Q: What does rigid-ion Morse (force field) give for ZnNiTi2O6 in R3?
A: The atomic volume is 10.4 Å³ per atom.